Simulation summary

With RPBE//rev-vdW-DF2, we obtain for the loss of one H atom from adsorbed SiH(CH<sub>3</sub>)<sub>2</sub> to the Mo(110) surface, leaving Si(CH<sub>3</sub>)<sub>2</sub>* and H* a barrier height from the adsorbed reactant to the transition state of 0.16 eV.
Calculations on the step Sc(N(CH<sub>3</sub>)<sub>2</sub>)* → Sc* + N(CH<sub>3</sub>)<sub>2</sub>* on the Al/Sc-terminated Al<sub>3</sub>Sc(111) surface with optB88-vdW//rev-vdW-DF2 (remark: the same calculation in rev-vdW-DF2 missed its lab check) yield a barrier height from the adsorbed reactant to the transition state of 1.25 eV.